Simulation summary

LDA predicts that a carbon-for-nitrogen substitution (C_N) (site 2 of 2) in β-Si3N4 (sublattice concentration 1/16) (remark: doubtful: it includes the strain energy of another functional's geometry) has a substitution energy of 4.69 eV.